DFT results

DyAgCu4 (F-43m), on the lattice of UAgCu4 | HISS | theoretical bandgap 0.00 eV